Compound  Space group  Case  Method  Result
In2Ga2PSb3  P3m1  neutral Ga vacancy (next to 1 P and 3 Sb), cell size N_atoms = 32  r²SCAN  average nearest-neighbor outward relaxation at the defect site -0.192 Å; maximum host-atom displacement 0.211 Å
(0 0 1)-oriented Fe3Co2 surface  I4/mmm  film 7.0 angstroms in thickness  DFT-LDA  total magnetic moment per atom 2.4 μ_B/atom
(10-10)-oriented Pd6Ge2As surface  P-62m  film 11.9 angstroms in thickness  rMS-RPBEl  N(E) within ~0.2 eV of E_F 0.293 states/eV per atom
Ba2VO4  I4/mmm  -  sX-LDA  largest local spin magnetic moment μ_spin 1.103 Bohr magnetons